First-principles data

* MgS in P42/mnm, (101) surface, 10.5 Å film: vdW-DF-cx ionization potential 6.3 eV
* antifluorite K2Po, (111)-oriented surface, film 19.1 angstroms in thickness: TASK ionization potential 3.4 eV
* Sb6S4Se2Te3, neutral S antisite on the Se site (S_Se) (3-fold site) in a sheet, periodic cell with 30 atoms: HISS (remark: doubtful) ionization potential 5.5 eV
* AlCl3 in R-3, ultrathin sheet, 4-layer-thick film: optB88-vdW ionization potential 8.2 eV
* Hf2SnS5Se in Cm, ultrathin sheet, 1-layer: DFT-LDA ionization potential 6.3 eV
* Sb2SSeI2 in Pm, ultrathin sheet, 2-layer-thick film: HISS+SOC (remark: doubtful) ionization potential 6.1 eV
* LiTl2TiCl6 in R-3, (10-10)-oriented surface, film 4.0 angstroms in thickness: HSE06 hybrid DFT ionization potential 5.9 eV
* Cs2SnCl4Br2 in I4/mmm, (100) surface, 15.0 Å film: HSEsol ionization potential 7.8 eV
* Ca2CrNbO6 in P21/c, (010)-oriented surface, film 11.0 angstroms in thickness: r²SCAN+rVV10 (remark: not the ground state) ionization potential 4.7 eV
* HfWS4 in P21, (100)-oriented surface, film 11.3 angstroms in thickness: TASK ionization potential 4.8 eV
* Mn2Ag2AlS6 in C2/m, (010)-oriented surface, film 10.1 angstroms in thickness: r2SCAN meta-GGA ionization potential 5.5 eV
* Hf4SnS10 in C2/m, ultrathin sheet, 2-layer-thick film: r²SCAN+D3(BJ) ionization potential 6.8 eV
* FeBi2SnO6 in P21/c, (010)-oriented surface, film 9.0 angstroms in thickness: PBEsol+U ionization potential 5.0 eV
* PH4Br in P4/nmm, ultrathin sheet, 2-layer-thick film: rVV10 ionization potential 7.1 eV
* Ga2BN2P in Imm2, (100) surface, 4.8 Å film: DFT (PBEsol) ionization potential 5.3 eV
* Pt3SeS5, Sb incorporated on the Pt sublattice (Sb_Pt) (next to 6 S) in a sheet, substituted fraction x = 1/9: HISS (remark: doubtful) ionization potential 5.0 eV